DFT results

Compound; Symmetry; Case; Theory; Result
CrZrB4; Cmmm, orthorhombic; spin-paired calculation; DFT-PBE; "elastic shear modulus 207 GPa; elastic modulus 488 GPa"
SiBO3Cl; P-1, triclinic; -; r²SCAN, of the electrons alone; "RI 1.502; optical anisotropy Δn 0.016"